{"compound": "Al0.75Sc0.25N in the NaCl (B1) structure containing 4.17% calcium and 4.17% hafnium on the metal sites", "system": "zero stress, one Al32Sc12Hf2Ca2N48 special quasirandom structure (SQS)", "method": "r2SCAN+rVV10", "remark": "this method missed its lab check", "ΔE relative to wurtzite [meV per formula unit]": 141.7}
{"compound": "reaction Ir(EtCp)* + O* → Ir* + cyclo[C(CH2CH3)(O)CHCHCHCH]* on Ir(100)", "method": "harmonic transition-state theory on optB88-vdW//rev-vdW-DF2", "remark": "the same calculation in rev-vdW-DF2 missed its lab check on barriers; only an estimate, as no saddle converged", "log10(k_f/s⁻¹) at 200 °C, per site at unit coverages": -16.0, "log10(k_f/s⁻¹) at 300 °C, per site at unit coverages": -11.0, "log10(k_f/s⁻¹) at 400 °C, per site at unit coverages": -7.6, "log10 of the reverse reaction rate per site in s⁻¹ at unit coverages and 300 °C": -3.3}
{"compound": "oxygen interstitial (O_i) in a-In-Ga-Zn-O with In:Ga:Zn = 3:1:2", "system": "site whose relaxed q = 0 state is a peroxy group, bonds in Å: first O to Ga 1.86 and In 2.27, second O to Zn 2.02 and In 2.32", "method": "r²SCAN", "remark": "a learned potential made the glass; not checked against measurements, and a related check on crystals missed; a single hole may be bound too weakly; one site in one model", "(0/-1) charge transition level below the CBM [eV]": 0.23, "(0/-1) charge transition level above the VBM [eV]": 0.98}
{"compound": "initially bare Ge(100), with buckled dimers (p(2×2)), then modified (added Br: 12.5 per nm²)", "system": "recoil ejection of GeBr2 from the surface, kick along the outward normal to the group GeBr2 as a whole, which has 2 Ge-Ge bonds to the surface and whose Ge lies 1.57 Å below the highest atom, 1.28 nm² cell at 0 K", "method": "r²SCAN", "average Ge–Ge bond distance to the substrate before the kick [Å]": 2.54, "⟨d(Ge-Br)⟩ within the group before the kick [Å]": 2.31, "Σq_Bader of the group before the kick [e]": 0.02}
{"compound": "diamond(100)-(2×1), with one H on each dimer atom, after replacing 1.0 H per nm² by Br", "system": "1.01 nm² slab cell", "method": "r2SCAN+rVV10", "remark": "from a provisional projection", "average ICOHP of the Br-C bonds for added Br coordinated to 1 C [eV]": -6.00, "ICOBI bond index of the Br–C bonds, averaged over added Br with C coordination number 1": 0.89}
{"compound": "bond scission of adsorbed Co(CH2CHCH2)(CO)3 that gives Co(CH2CHCH)(CO)3* and H* on cobalt (0001)", "method": "harmonic transition-state theory on optB88-vdW//rev-vdW-DF2", "remark": "the same calculation in rev-vdW-DF2 missed its lab check on barriers; it probably has a faster way to split", "log10 of the reverse reaction rate per site in s⁻¹ at unit coverages and 300 °C": 5.8, "log10 of the probability of reaction per surface impingement from the gas at 300 °C": 0.0}
{"compound": "(0001)-oriented α-Al2O3 with a hydroxylated surface (15.3 bridging OH sites/nm²)", "system": "band of the antisymmetric deformation of CH3 bonded to Si (6 modes per cell) at the reacting site before the step O-SiMe3* + AlMe3 → O-AlMe2* + SiMe4 (earlier: SiMe3(NMe2) binds at O-H and loses NMe2 as HNMe2), 1.4 nm² per periodic cell", "method": "rev-vdW-DF2", "remark": "not checked against measurements", "absolute IR intensity A per cell (E-field perpendicular to the surface) [km/mol]": 9.0}
{"compound": "α-cristobalite SiO2(101) surface with 4.9 single silanol groups per nm²", "system": "band of the O-H stretch of weakly hydrogen-bonded OH bonded to Si (the higher in wavenumber of 2 such; one mode per cell) at the reacting site before the step Hf-O-H* + TiCl4 → Hf-O-TiCl3* + HCl (earlier: HfCl4 binds at O-H and loses Cl as HCl, then H2O replaces the grafted group's Cl with OH, releasing HCl (three times)), 1.6 nm² per periodic cell", "method": "PBEsol", "bond length averaged over the stretching bonds [Å]": 0.978}
{"compound": "amorphous-phase GaF3", "system": "reaction Ga(HCOO)2* + F* → Ga vacancy + GaF(HCOO)2(g) at a top Ga atom (originally bonded to 5 F), 1.39 nm² slab cell", "method": "r2SCAN+rVV10", "remark": "not checked against measurements; one site of one small amorphous model", "etch product desorption energy [eV]": 3.21}
{"compound": "a Ga dangling bond (backed by three N) with added H near the interface of Si3N4 on the polar faces of Al0.25Ga0.75N", "system": "0.6 Å into the Al0.25Ga0.75N from interface 1, the metal face, (0001), of Al0.25Ga0.75N against Si3N4", "method": "r²SCAN", "remark": "one site in one model; a lower structure may be missing; not checked against measurements", "binding energy (positive if bound) relative to interstitial H 5.8 Å into the Al0.25Ga0.75N, Fermi level at mid-gap of Al0.25Ga0.75N [eV]": 0.81}
{"compound": "adsorbed NH2NH on Ru(0001) with preadsorbed CH2CHCHCH2 at 2.0 per nm²", "system": "slab cell with a surface area of 1.02 nm²", "method": "rev-vdW-DF2", "remark": "this method missed its lab check on clean surfaces", "E_f (vs. NH3(g), H2(g)) [eV]": 0.47, "coverage-induced change in adsorption energy from the clean surface (positive if weaker) [eV]": 0.43}
{"compound": "polar o-Hf0.5Zr0.5O2 with 6.25% of the cations replaced by Tb and 1.56% of the O sites left vacant as compensation", "system": "zero stress, single Hf15Zr15Tb2O63 SQS, homogeneous polarization switching via the tetragonal phase", "method": "r²SCAN", "remark": "the same calculation in r2SCAN+rVV10 missed its lab check; real films switch at far lower fields", "intrinsic E_c from the steepest slope of the path (forward) [MV/cm]": 11.5, "ideal coercive field from the steepest point of the switching energy profile, backward [MV/cm]": 8.0}
{"compound": "bare Al(111) facet", "system": "reaction NH3 → NH2* + H* (dissociative adsorption), in-plane supercell area 1.10 nm²", "method": "rev-vdW-DF2//r2SCAN+rVV10", "remark": "r2SCAN+rVV10 missed its lab check on barriers", "activation energy with respect to the adsorbed reactant [eV]": 1.26, "transition state energy with respect to the isolated reactants [eV]": 0.55, "reverse barrier height E_b,rev [eV]": 0.60}
{"compound": "the reaction SiHCl3* → SiHCl2* + Cl* on Si-terminated tetragonal WSi2(112) precovered with 4.8 CH3 per nm²", "system": "1.24 nm² cell", "method": "RPBE//rev-vdW-DF2", "remark": "the barrier may be too high, as the path starts above the reactants' lowest state; the layer rearranges into a higher form than its reference, and a lower one may exist; the reactant is unbound in this method, so this means little", "intrinsic activation energy of the surface step, from the adsorbed reactant [eV]": 2.62}
{"compound": "reaction Al(CH3)2Cl* → Al(CH3)Cl* + CH3* on Al-terminated γ-TiAl(110) precovered with 7.3 Br per nm²", "system": "slab cell with a surface area of 1.37 nm²", "method": "harmonic transition-state theory on optB88-vdW//rev-vdW-DF2", "remark": "the same calculation in rev-vdW-DF2 missed its lab check on clean surfaces' barriers; the layer has a lower arrangement that the search missed; the barrier may be too high, as the path starts above the reactants' lowest state; the surface itself rearranges; may include a further rebuilding of the surface; any barrier to entering the layer is left out; may be too fast, as any rise to the separated fragments isn't counted", "log10 of the reactive uptake coefficient at 300 °C, excluding site blocking by the layer": -3.7}
{"compound": "adsorbed H atom on the Si-terminated (011) surface of PtSi (cell axes b < a < c) carrying 17.7 preadsorbed Pt per nm²", "system": "slab cell with a surface area of 1.58 nm²", "method": "rev-vdW-DF2", "remark": "this method missed its lab check on clean surfaces", "H2(g)-referenced formation energy [eV]": -0.40, "coverage-induced change in adsorption energy from the clean surface (positive if weaker) [eV]": 0.24}
{"compound": "formation of RuO2(GeH3O)(OH) from RuO4 and GeH4 via gas-phase addition", "method": "transition-state theory with Eckart tunneling on PW6B95-D3(BJ)//ωB97X-D3(BJ)", "remark": "not checked against measurements; may be far slower at low pressure", "log10 k_HPL at 100 °C (k in cm³/molecule/s)": -15.5, "log10 k_HPL at 200 °C (k in cm³/molecule/s)": -14.8, "log10 k_HPL at 300 °C (k in cm³/molecule/s)": -14.3, "log10 k_HPL at 400 °C (k in cm³/molecule/s)": -13.9}
{"compound": "amorphous In-Zn oxide (In:Zn = 1:5)", "system": "O atom (bonded to 1 In and 3 Zn at 1.91 to 2.18 Å), defect-free, quenched sample 4", "method": "r²SCAN", "remark": "such values missed their lab check; a learned potential made the glass", "¹⁷O quadrupolar coupling constant C_Q [MHz]": 2.06, "EFG asymmetry parameter η": 0.65}
{"compound": "ordered Mg0.5Zn0.5Se", "space_group": "P-4m2", "system": "Zn-site Sb (Sb_Zn), chemically ordered alloy", "method": "HSE06", "shortest Sb–Se separation, defect charge 0 [Å]": 2.70, "antimony displacement from the lattice site in the 0 charge state [Å]": 0.77, "shortest Sb–Se separation, defect charge -1 [Å]": 2.76, "antimony displacement from the lattice site in the -1 charge state [Å]": 0.90}
{"compound": "bare 4H-SiC(11-20)", "system": "surface Si atom (bonded to 3 C, and to F of the adsorbate; level with the adsorbate-free surface's top heavy atom) beside reacted HF (split into F (on Si) and H (on C)), θ = 0.93 nm⁻²", "method": "r2SCAN on r2SCAN+rVV10 geometries", "remark": "other products may be lower", "initial-state Bader charge of Si (no core hole) [e]": 2.93, "Bader atomic charge q(Si) in the core-hole final state, hole charge counted [e]": 2.25}
{"compound": "adsorbed CCCC(CF2)O → adsorbed CCCC(CF)O + adsorbed F on θ-CuAl2(101) with Al/Cu termination", "method": "harmonic transition-state theory on RPBE//rev-vdW-DF2", "remark": "the surface itself rearranges", "log10 of the forward rate constant in s⁻¹ at 200 °C": 5.7, "log10 of the forward rate constant in s⁻¹ at 300 °C": 6.8, "log10 of the forward rate constant in s⁻¹ at 400 °C": 7.6, "log10 of the reverse reaction rate per site in s⁻¹ at unit coverages and 300 °C": -2.1}
{"compound": "β-Si3N4(10-10) (NH2: 4.5 nm⁻², NH: 4.5 nm⁻²)", "system": "etch step (*N)3SiF + HF(g) → (*N)2SiF2 + *NH (HF breaking the Si-N back bond), A_cell = 1.32 nm²", "method": "HSE06-D3(BJ)//r2SCAN+rVV10 with a ωB97M-V cluster correction", "remark": "not checked against measurements", "initial-state adsorption energy E_ad (negative for binding) [eV]": -0.91, "reaction energy ΔE_r (product relative to isolated reactants) [eV]": -0.36}
{"compound": "zinc blende SZn", "system": "vacant S site (Vac_S), charge 0, atom: Zn with 3 S at 2.39 to 2.45 Å and 2 Zn at 2.89 Å, 1.8 Å from the defect", "method": "PBEsol ΔSCF on r2SCAN geometries", "remark": "such values missed their lab check, which had only other elements", "Zn 2p core-electron binding energy shift (ΔCEBE) relative to the pristine lattice [eV]": -0.01}
{"compound": "N-covered Nb(110) at a coverage of 3.3 N atoms/nm², starting from the clean surface", "system": "0.92 nm² slab cell", "method": "r2SCAN+rVV10", "remark": "from a provisional projection", "average ICOHP of the N-Nb bonds for added N coordinated to 5 Nb [eV]": -3.77, "ICOBI bond index of the N–Nb bonds, averaged over added N with Nb coordination number 5": 0.55}